Q: What does PET-MAD-S 1.6 (machine-learned potential) give for the (100) surface plane of InGaAsSb (space group Pmm2) (10.9 Å film)?
A: The surface formation energy is 0.49 J/m^2.

Task: estimate the DFT (PBEsol) result for the neutral point defect V_N (next to 4 Al and 2 Sc) in ordered Sc₀.₅Al₀.₅N (space group P4/mmm) (32-atom cell, from the pure elements).
Answer: E_form 3.44 eV

Task: estimate the HSE06@PBE result for the (112̄0) surface plane of K₂PtC₂ (space group P3̄m1) (10.2 Å film).
Answer: ionization potential 2.98 eV

Q: What does rSCAN give for the point defect Zr_Ti in Ti₂CuAl (space group Cmmm) (25% Zr)?
A: The DOS near E_F (about ±0.4 eV) is 0.865 states/eV per atom.